crystal, symmetry, system, theory, density of states within about 0.2 eV of the Fermi level [states/eV per atom]
marcasite-type NiSe2, #58, "(1 0 0) face, 9.7-Å-thick slab", r2SCAN meta-GGA, 0.743